{"compound": "MeCpH adsorbed on Si-terminated PtSi(011) (axes b < a < c)", "system": "MeCpH: 1-methylcyclopentadiene", "method": "RPBE//rev-vdW-DF2", "remark": "the same calculation in rev-vdW-DF2 missed its lab check on binding energies", "Gibbs adsorption energy within the harmonic approximation at 200 °C and 10 Pa [eV]": 0.47, "Gibbs adsorption energy within the harmonic approximation at 300 °C and 10 Pa [eV]": 0.76, "Gibbs adsorption energy within the harmonic approximation at 400 °C and 10 Pa [eV]": 1.06}
{"compound": "underdense amorphous InGaZnO₄ of density 5.53 g/cm³", "system": "Zn atom (bonded to 4 O; 3.87 Å from the defect) at an O vacancy holding two H (charge +2; as one H on metal and a hydroxyl; the missing O was bonded to 4 In; nearest metals In at 2.3 Å, In at 2.3 Å, In at 2.3 Å, In at 2.6 Å and Ga at 3.6 Å)", "method": "LAK on r2SCAN geometries", "remark": "such values missed their lab check; a learned potential made the glass", "⁶⁷Zn quadrupolar coupling constant C_Q [MHz]": -22.2}
{"compound": "the gas-phase dissociation GeCl3(dmp) → GeCl3 + dmp", "system": "dmp: 3-dimethylaminopropyl", "method": "B2GP-PLYP-D3(BJ)//ωB97X-D3(BJ)", "remark": "not checked against measurements", "bond strength (BDE, 0 K) [eV]": 3.46}
{"compound": "trigonal Ni₂Al₃", "space_group": "No. 164", "system": "site-exchange disorder, long-range order parameter S = 0.90, with 1 fully ordered and 0 fully disordered, static lattice, directionally averaged", "method": "r2SCAN + Kubo-Greenwood on PBEsol geometries", "remark": "not checked against measurements", "ρ0 [micro-ohm cm]": 43.1}
{"compound": "H atom transfer from adsorbed NH₂ to the Si-terminated Mo₃Si(110) surface, leaving NH*", "method": "optB88-vdW//rev-vdW-DF2", "remark": "the same calculation in rev-vdW-DF2 missed its lab check", "activation barrier relative to the adsorbed reactant [eV]": 1.46}
{"compound": "wurtzite GaN", "space_group": "No. 186", "system": "P(N) defect, charge 0, C3v symmetry, local vibrational mode: the 2nd highest of 2, degenerate, in a phonon gap", "method": "DFT (r2SCAN)", "fraction of the mode's kinetic energy localized on the defect's P atom": 0.73, "higher of the kinetic energy distribution (KED) fractions for the 2 gallium atoms 2.20 Å from the defect's phosphorus": 0.12, "lesser of the fractional contributions to the mode kinetic energy from the 2 Ga neighbours 2.20 Å away from the P of the defect": 0.11, "polar angle θ of the displacement relative to c (defect P) [degrees]": 87}
{"compound": "surface-bound CHCCH on silicon-terminated TaSi₂(101̄2)", "method": "rev-vdW-DF2", "remark": "the surface itself rearranges", "Bader net charge Q_ads [e]": -2.12, "work function change upon adsorption at one adsorbate per 1.53 nm² [eV]": -0.22, "highest-frequency harmonic mode of the adsorbate [cm^-1]": 3015}
{"compound": "Ti solute at the (112̄4)[11̄00] STGB in hcp Ru", "system": "areal solute density 1.55 atoms/nm²", "method": "RPBE", "remark": "the same calculation in r2SCAN missed its lab check", "most negative segregation energy among the sites, from the most stable site in bulk Ru (negative = attractive) [eV]": -0.38}
{"compound": "metal-to-metal interface of fcc Cu(111) with an interfacial O dose of 3 × 10¹⁴ at/cm²", "system": "listed bottom first, close-packed rows parallel across the junction, the two leads twinned", "method": "DFT (r2SCAN)", "remark": "an idealized interface", "average net charge of the interlayer's oxygen atoms from Bader partitioning [e]": -1.09, "closest O-Cu approach [Å]": 1.93}
{"compound": "benzaldehyde adsorbed on α-cristobalite SiO2(101) with 2.4 OSiMe3 and 2.4 OH per nm²", "system": "undissociated, 0.61 molecules/nm²", "method": "RPBE-D3//r2SCAN+rVV10", "remark": "not checked against measurements; distant slab atoms move, so it may depend on the cell's size; one of several forms of this termination; at best metastable, as a reacted form is lower in r2SCAN+rVV10", "E_ads (negative for stable adsorption) [eV]": -0.69}
{"compound": "cubic Al₃Sc", "space_group": "No. 221", "system": "Clᵢ defect, a further low-energy site, Cl surrounded by 3 Al and 1 Sc, offset 1.67 Å from the closest undisplaced Al position", "method": "DFT (r2SCAN)", "Cl Bader charge [e]": -1.39, "QTAIM atomic basin volume of Cl [Å3]": 19.6}
{"compound": "capacitor at V = 0 (film: wurtzite GaN (0001), both electrodes: IrO₂ (101) with O termination)", "system": "8 cation planes thick, rutile IrO2 strained to fit the film, single domain, at the interface that the polarization points away from", "method": "r2SCAN+rVV10", "remark": "not checked against measurements; the electrode is strained by up to 5.6%; an interface reacted", "number of contacts per unit area between film Ga and electrode O atoms [per nm²]": 7.1, "minimum d(Ga–O) across the interface (film Ga, electrode O) [Å]": 1.91, "average Ga(film)–O(electrode) contact distance [Å]": 2.01, "number of contacts per unit area between film Ga and electrode Ir atoms [per nm²]": 8.6, "minimum d(Ga–Ir) across the interface (film Ga, electrode Ir) [Å]": 3.01, "average Ga(film)–Ir(electrode) contact distance [Å]": 3.09}
{"compound": "Si(111) surface with H termination", "system": "reaction Ge2H6(g) + H* → GeH3* + GeH4(g) (exchange with a surface group; the molecule's Ge atom gives one of its own H atoms to the leaving group, and takes the surface's) at a surface Si atom, 1.15 nm² simulation cell", "method": "r2SCAN+rVV10", "remark": "the saddle covers only part of the step", "ΔZPE‡ (transition state minus adsorbed state) [eV]": -0.08, "ZPE(TS) − ZPE(separated reactants) [eV]": -0.06}
{"compound": "Si–Br bond rupture in liquid water by H2O attack on SiH(SiH₃)₂–Br (a model cluster for halogen-etched Si)", "system": "3 additional explicit water molecules, pure water, associative mechanism", "method": "r2SCAN-D4/SMD//B3LYP-D4", "remark": "this method missed its lab check; no saddle was found, so a constrained structure stands in for it", "Gibbs free energy change at 25 °C from the separated reactants to transition state 1 (Si-O bond-forming step) [kJ mol⁻¹]": 22.9}
{"compound": "RhCp(CO)2 adsorbed on Rh(111) precovered with 1.9 (Cp) per nm²", "system": "periodic surface cell of 1.57 square nanometres", "method": "RPBE//rev-vdW-DF2", "remark": "the same calculation in rev-vdW-DF2 missed its lab check on clean surfaces", "adsorption energy (negative values indicate binding) [eV]": -0.94}
{"compound": "amorphous Al₂O₃ with 7.2 OH per 100 Å² of surface", "system": "reaction C4H10O3P* + H* → BuPO3H2 at a full inhibitor layer of butylphosphonic acid (bound by BuPO3H2 + OH* → PC4H10O3* + H2O; 5.4 per nm²), 1.11 nm² periodic slab model", "method": "rev-vdW-DF2//r2SCAN+rVV10", "remark": "r2SCAN+rVV10 missed its lab check on layers' densities and losses; a higher saddle may lie on the way; one patch of a glass that a learned potential made; the slab has a lower form", "activation energy (E_act) [eV]": 1.09}
{"compound": "amorphous HfO2 on amorphous Al2O3", "system": "O atom (bonded to 3 Hf at 2.03 to 2.12 Å; 2.8 Å from the defect's centre; 5.8 Å into the amorphous HfO2 from the interface) at interstitial H (charge -1; 4.2 Å into the amorphous HfO2 from the interface) in a stack", "method": "PBEsol ΔSCF on HSE06 geometries", "remark": "atoms' shifts narrowly missed their lab check; one small model of the interface; includes a wider rearrangement of the stack", "ΔEB(O 1s) relative to the same atom in the defect-free system [eV]": -0.12, "initial-state part of the defect-induced O 1s BE shift (same atom, with vs. without the defect) [eV]": -0.07, "final-state (screening) contribution to the O 1s binding energy shift relative to the same atom in the defect-free structure [eV]": -0.05}
{"compound": "the reaction HCOOH* → CHOH* + O* on Mo(110) precovered with 7.1 F per nm²", "system": "1.12 nm² cell", "method": "RPBE//rev-vdW-DF2", "remark": "the barrier may be too high, as the path starts above the reactants' lowest state; the layer rearranges into a higher form than its reference, and a lower one may exist; any barrier to entering the layer is left out", "transition-state energy relative to the gas-phase reactant [eV]": 0.22}
{"compound": "planar-constrained hexagonal h-AlN with 25% of the cations replaced by Sc", "system": "in-plane cell vectors of the wurtzite phase's (0001) plane scaled by +2% biaxial strain, one special quasi-random Al₃₆Sc₁₂N₄₈ cell", "method": "r2SCAN+rVV10", "remark": "not checked against measurements", "unit-cell dimension a [Å]": 3.285, "c [Å]": 4.375}
{"compound": "Si0.5Ge0.5(100)-(2×1), with one H on each dimer atom", "system": "reaction Si-H* + Ge2H6 → Si-GeH2(GeH3)* + H2, 1.22 nm² cell, gas at 10 Pa", "method": "transition-state theory on ωB97M-V//r2SCAN+rVV10", "remark": "r2SCAN+rVV10 missed its lab check on sticking probabilities; one random arrangement of the alloy; with estimated vibrations", "base-10 logarithm of the unimolecular rate constant from the adsorbed state in s⁻¹ at 250 °C": -11.8}
{"compound": "Pca21-phase HfO₂ in which Ce fills adjacent cation planes normal to a in turn, on 12.5% of the cation sites", "system": "Hf₂₈Ce₄O₆₄ cell at its equilibrium lattice parameters", "method": "DFT-PBEsol", "unit-cell dimension a [Å]": 5.270, "b-axis length [Å]": 5.073, "c [Å]": 5.092}
{"compound": "amorphous HfO₂ with 6.7 OH per 100 Å² of surface", "system": "reaction C4H10O3P* + H2O → BuPO3H2 + OH* at a full inhibitor layer of butylphosphonic acid (bound by BuPO3H2 + OH* → PC4H10O3* + H2O; 3.3 per nm²), 1.19 nm² periodic slab model", "method": "optB88-vdW//r2SCAN+rVV10", "remark": "r2SCAN+rVV10 missed its lab check on layers' densities and losses; includes a rearrangement of the surface; one patch of a glass that a learned potential made; the saddle may be that of another motion", "energy barrier with respect to the adsorbed state [eV]": 0.86}
{"compound": "one K atom on free-standing monolayer 1H-MoTe2 with O in place of one Te of the upper face", "method": "r2SCAN+rVV10", "remark": "not checked against measurements", "top-to-bottom penetration barrier (Eb) from the as-landed adsorbed state [eV]": 5.33, "Eb(bottom→top) through the sheet, referenced to the landing site [eV]": 4.65}
{"compound": "Lu-substituted AlN in the rocksalt structure (Lu cation-site fraction 4.17%)", "system": "unstressed, disorder represented by a single Al₄₆Lu₂N₄₈ quasirandom cell", "method": "DFT-PBEsol", "remark": "not checked against measurements", "unit-cell dimension a [Å]": 4.084}
{"compound": "dissociation of SiI₃OH* into SiI₂OH* and I* on Si-terminated hexagonal MoSi₂(101̄1)", "method": "rev-vdW-DF2", "remark": "this method missed its lab check", "activation barrier relative to the adsorbed reactant [eV]": 0.62, "transition-state energy relative to the gas-phase reactant [eV]": -0.20}
{"compound": "cubic Ag", "space_group": "No. 225", "system": "free-standing (111) nanofilm (thickness 0.47 nm), 2-atomic-layer film with current flowing along [12̄1] at 300 K", "method": "PBEsol on rescaled r2SCAN geometries", "remark": "not checked against measurements", "ballistic conductance normalised to width [G₀/nm]": 5.74, "area-specific ballistic conductance G_bal/A [×10¹⁵ S/m²]": 0.950, "per-area ballistic conductance ratio (G/A)/(G/A)_bulk": 1.07, "electrical conductivity normalized to the bulk value for the same constant relaxation time": 1.05}
{"compound": "gas-phase ion-pair formation e⁻ + Hf(SiMe3)(OMe)3 → Hf(OMe)3⁺ + SiMe3⁻ + e⁻", "method": "B2GP-PLYP-D3(BJ)//ωB97X-D3(BJ)", "remark": "not checked against measurements", "thermochemical threshold at 0 K [eV]": 8.00}
{"compound": "SnS-type GeSe monolayer", "system": "biaxial strain of -2%, optimized from a polar starting geometry", "method": "HSE06 on r2SCAN+rVV10 geometries", "remark": "not checked against measurements", "calculated bandgap energy [eV]": 1.49}
{"compound": "aqueous cleavage of the Si-O bond of Si(CH3)3-OSi(OH)3 (a cluster model of a silylated oxide or low-k film) by NH3", "system": "with 3 extra water molecules treated explicitly, 1 mol L⁻¹ etchant, direct pathway involving no adduct", "method": "LC-ωPBE-D3(BJ)/SMD//B3LYP-D4", "remark": "this method missed its lab check; the change with temperature is unreliable", "log10(k_Eyring/s⁻¹) per bond at 80 °C with 1 mol/L etchant": -4.9}
{"compound": "β-Si₃N₄(0001) with OH at 6.0 × 10¹⁴ cm⁻² and NH at 6.0 × 10¹⁴ cm⁻²", "system": "ordered monolayer of the aminosilane C16H37NSi (O-H* + R-SiMe2(NMe2) → O-SiMe2R* + HNMe2, R = dodecyl), 2 molecules/nm², 1 per cell", "method": "r2SCAN+rVV10 on rev-vdW-DF2 geometries", "remark": "this kind of calculation missed its lab check; such changes were mostly too negative", "ΔWF upon coating (vacuum-level offset, band bending not included) [eV]": -1.13}
{"compound": "wurtzite GaN doped with Ti (18.8% of cation sites), charge-compensated by cation vacancies (6.25% of cation sites)", "system": "unstressed, disorder represented by a single Ga₃₆Ti₉N₄₈ quasirandom cell", "method": "DFT (LDA)", "remark": "not checked against measurements", "unit-cell dimension a [Å]": 3.185, "c [Å]": 5.108}
{"compound": "bare Ru(0001) versus amorphous SiO2 with 4.1 OH per nm²", "system": "initial uptake of bis(cyclopentadienyl)ruthenium with no inhibitor, precursor at 10 Pa", "method": "transition-state theory on optB88-vdW//r2SCAN+rVV10 (no better than guessing on published processes)", "remark": "r2SCAN+rVV10 missed its lab check on sticking probabilities; first steps on ideal surfaces, not a film's selectivity; one patch of a glass that a learned potential made; the slab has a lower form; this approach missed its lab check on selectivity; uptake on Ru(0001) may be too high", "log10(R_Ru(0001)/R_SiO₂) for uptake at 150 °C": 14.4, "log10(R_Ru(0001)/R_SiO₂) for uptake at 250 °C": 11.6, "log10(R_Ru(0001)/R_SiO₂) for uptake at 350 °C": 9.7}